When La3SnC (Pm-3m, no. 221) is calculated with r2SCAN meta-GGA, the shear modulus is 44 GPa and the Young's modulus is 107 GPa.
We ran r2SCAN meta-GGA on Ti4Ge2N3 (P-3m1, no. 164) and found that its volume is 12 Å³/atom.
When Na2Hg2CdS4 (Pbcn, no. 60) is calculated with r2SCAN+rVV10, the formation energy is -0.7 eV/atom.
When NbMnSb (P4/nmm, no. 129) is calculated with r2SCAN meta-GGA, the bulk modulus is 95 GPa.
We ran r2SCAN meta-GGA on the (021) surface plane of Sr5NiPd2Zn2 (Cmcm, no. 63) (non-spin-polarized) and found that its surface energy is 0.5 J/m2.
We ran r2SCAN meta-GGA on CoMoN2 (P63/mmc) and found that its largest atomic moment is 2.26 μB, its magnetisation is 0.00 T and its lead of parallel spins over the best other order is -79 meV per magnetic atom.
When Ti2W7N10 (I4/mmm, no. 139) is calculated with r2SCAN meta-GGA, the formation energy is -0.8 eV/atom.
We ran r2SCAN meta-GGA on Ca18OsO19 (R-3, no. 148) and found that its bulk modulus is 122 GPa.